r2SCAN molecular dynamics run on Al2O3, recoiling O atom, corundum structure, bonded to 4 Al, 190-atom cell at 0 K, kicked along [-0.2 -0.8 1 -0.17], 61° from pointing at a bonded neighbour, on a line that passes 0.9 Å from the Al atom 3.1 Å ahead, one trajectory after a recoil of 24.8 eV finished: kinetic energy of the struck atom (at 28.36 fs) = 1.81 eV, kinetic energy of the struck atom (at 43.68 fs) = 0.34 eV, kinetic energy of the struck atom (at 61.85 fs) = 0.04 eV, kinetic energy of the struck atom (at 95.3 fs) = 0.19 eV, kinetic energy of the struck atom (at 140.3 fs) = 0.33 eV, kinetic energy of the struck atom (at 207.8 fs) = 0.04 eV